GGA-PBEsol predicts that a C dopant on a B site (site 1 of 2) in Rh₆B₂Sn₅ (space group P6̄2m, hexagonal) (1 out of 4) has a cell length a of 6.589 angstrom, a c-axis length of 5.529 angstrom, a mean dopant–neighbour distance over the 6 closest atoms of 2.111 angstrom and a per-atom volume change ΔV/V0 of -0.066 %.

r²SCAN predicts that the (100) face of MgHg₂Te₃ (space group I4̄m2, tetragonal) (9.2 Å thick) has a mean NN distance of 2.773 angstrom, a film thickness (nucleus to nucleus) of 7.529 angstrom and a min. internuclear distance of 2.747 angstrom.

GGA-PBEsol predicts that MgCdIn₄O₈ (space group F4̄3m, cubic) has an ε(0) of 10.

GGA-PBEsol gives the (112̄0) face of CdHg₂Te₃ (space group P3m1, trigonal) (9.2 Å thick) a surface energy γ of 0.2 J m⁻².